LAK on r²SCAN geometries run on InGaZnO4 in the amorphous state, O atom (bonded to 1 In, 1 Ga and 1 Zn; to 2 In, 1 Ga and 1 Zn without the defect; 2.59 Å from the defect) at interstitial H (charge -1; as a hydroxyl; nearest metals Zn at 2.4 Å, Ga at 2.4 Å, Zn at 2.5 Å, In at 2.7 Å and In at 2.8 Å) (remark: such values missed their lab check; a learned potential made the glass; metals trap two of the electrons, and in HSE06 such forms are almost never as stable as charge +1) finished: C_Q (e²qQ/h) of ¹⁷O = 4.56 MHz